Simulation summary

[r2SCAN+rVV10] Pca2_1 HfO2 (010) slab in vacuum (6 cation layers), unpassivated film, in-plane lattice biaxially strained by -3%, c is the polar axis (remark: the same calculation in HSE06 missed its lab check; the k-mesh can miss a band edge): ionization energy from the bulk VBM averaged over both surfaces = 8.13 eV